Calculated properties

HSE06 hybrid DFT predicts that the (100) surface of Hf2TaSi2 (P4/mbm) (6.8 Å film) has a work function of 3.91 eV. HSE12s+SOC predicts that a (100) film of Sc2Pt2Ga (about 8 Å thick (on the ordered crystal's own axes)) has a work function of 4.25 eV. HISS gives an orthorhombic FeNi₂(001) slab (Cmcm) (8.7 Å thin film) (remark: doubtful: the cells may be in different spin or electronic states, so their differences needn't come from the stated change) a work function of 3.95 eV. GGA-PBEsol predicts that a tetragonal YZr₂Zn(110) slab (P4mm) (4.6 Å thin film) has a work function of 3.63 eV. BLYP gives a monoclinic Mg₆Pt₅Ag(001) slab (P2/m) (20.5 Å thin film) a work function of 3.54 eV. HSE06 hybrid DFT gives a monoclinic Pd₂AuAg₂In₂(100) slab (C2/m) (9.1 Å thin film) (remark: doubtful: the cells may differ in a second way, such as a distortion that only some of them made, so their differences needn't come from the stated change) a work function of 4.01 eV. GGA-PBEsol gives an orthorhombic V₂AuS₄(110) slab (Imm2) (6.1 Å thin film) a work function of 5.01 eV. TM gives a tetragonal HfZrBi(110) slab (I4mm) (5.3 Å thin film) a work function of 3.90 eV. vdW-DF-C09 gives the neutral tellurium vacancy (site 1 of 3) in a sheet of PtPdTe₃Se (24-atom simulation cell) (remark: doubtful) a work function of 5.52 eV. HSE06 hybrid DFT gives a tetragonal Cs₂NbCl₄I₂(100) slab (I4/mmm) (7.7 Å thin film) a work function of 4.56 eV. r2SCAN meta-GGA gives a tetragonal TaCoNi₂(100) slab (I4̄m2) (3.6 Å thin film) a work function of 4.33 eV. r2SCAN meta-GGA predicts that a tetragonal Ti₅Rh₄Pt(101) slab (P4/mmm) (11.4 Å thin film) has a work function of 3.98 eV. HSE06 hybrid DFT gives a monoclinic Sc₅SnTe₅(100) slab (C2/m) (12.2 Å thin film) a work function of 3.76 eV. GGA-PBEsol gives the (100) surface of Y2Rh2Zn (C2/c) (4.8 Å film) a work function of 2.98 eV. GGA-PBEsol gives the (100) surface of TiTaNb (I4mm) (4.9 Å film) a work function of 3.69 eV. r2SCAN meta-GGA gives the (010) surface of Y6As5Bi (C2/m) (12.4 Å film) a work function of 3.67 eV. r2SCAN meta-GGA gives a trigonal Ni₇Cu₂(112̄0) slab (P3̄1m) (8.5 Å thin film) a work function of 4.60 eV. HISS gives a hexagonal Cu₅In(101̄0) slab (P6̄2m) (4.0 Å thin film) a work function of 4.20 eV. r2SCAN+SOC gives a tetragonal BaAu₂InSn(110) slab (P4/nmm) (9.8 Å thin film) a work function of 3.72 eV. HSE06 hybrid DFT predicts that the (010) surface of V3C2 (Cmcm) (18.6 Å film) has a work function of 4.71 eV. GGA-PBEsol gives an orthorhombic RbNbS₃(010) slab (Cmc2₁) (18.2 Å thin film) (remark: doubtful) a work function of 4.55 eV. HSE06 hybrid DFT gives an orthorhombic TiNbMoCo(100) slab (Imm2) (11.1 Å thin film) a work function of 3.92 eV. r2SCAN meta-GGA predicts that a (010) film of InPd₄Sb₃ (around 11 Å in thickness, indices relative to the ordered structure's axes, outermost Sb exchanged for Bi) has a work function of 4.65 eV. DFT-LDA gives the (100) surface of AgIn8 (I4/mmm) (4.9 Å film) a work function of 4.39 eV. GGA-PBEsol predicts that a hexagonal Ti₄InSnC₂(112̄0) slab (P6̄m2) (6.2 Å thin film) has a work function of 3.61 eV. vdW-DF3-opt1 gives a (110) film of Hf₃RhCu₂ (~9 Å thick ({110} of the parent cubic lattice), outermost Cu replaced by Au) a work function of 4.31 eV. HSE12s gives a tetragonal NiNbGe₂(100) slab (P4/nmm) (11.0 Å thin film) (remark: doubtful) a work function of 4.51 eV. DFT-LDA gives the (100) surface of BaAg2Al2 (I4/mmm) (8.9 Å film) a work function of 3.00 eV. HSE06 hybrid DFT predicts that a tetragonal HfAsP(100) slab (P4/nmm) (14.3 Å thin film) has a work function of 4.37 eV. BEEF-vdW predicts that a tetragonal Mg₄SnSb(101) slab (P4/mmm) (7.8 Å thin film) has a work function of 3.84 eV. GGA-PBEsol gives a tetragonal AgCu₃(110) slab (P4/mmm) (7.6 Å thin film) a work function of 4.59 eV. optB88-vdW gives a tetragonal Hf₂ZrC₃(100) slab (I4/mmm) (9.8 Å thin film) a work function of 3.66 eV.